{"compound": "TaBr5 adsorbed on Al-terminated Al3Ta(110) precovered with 7.2 Br per nm²", "system": "1.4 nm² of surface per periodic cell", "method": "RPBE//rev-vdW-DF2", "remark": "the same calculation in rev-vdW-DF2 missed its lab check on clean surfaces; the surface itself rearranges; may include a further rebuilding of the surface; it binds differently on the clean surface", "adsorption energy penalty vs. the clean surface (positive = weaker binding) [eV]": 1.25}
{"compound": "Ru(tmm)(CO)3 adsorbed on Ru(0001) precovered with 1.9 tmm per nm²", "system": "1.59 nm² cell, tmm: trimethylenemethane", "method": "optB88-vdW//rev-vdW-DF2", "remark": "the same calculation in rev-vdW-DF2 missed its lab check on clean surfaces; an adsorbed state may be short-lived", "adsorption energy penalty vs. the clean surface (positive = weaker binding) [eV]": 0.19}
{"compound": "N(CH3)2 adsorbed on silicon-terminated C54-TiSi2(111) after deposition of 8.8 at./nm² of silicon", "system": "1.82 nm² of surface per periodic cell", "method": "RPBE//rev-vdW-DF2", "remark": "the same calculation in rev-vdW-DF2 missed its lab check on clean surfaces; the surface itself rearranges; the search may have missed a lower arrangement of the layer; the clean surface's cell may differ in width", "adsorption energy penalty vs. the clean surface (positive = weaker binding) [eV]": 0.17}
{"compound": "NiCp adsorbed on Al/Ni-terminated NiAl(110) precovered with 3.7 I per nm²", "system": "1.64 nm² of surface per periodic cell", "method": "RPBE//rev-vdW-DF2", "remark": "the same calculation in rev-vdW-DF2 missed its lab check on clean surfaces; the clean surface's cell may differ in width", "adsorption energy penalty vs. the clean surface (positive = weaker binding) [eV]": 0.02}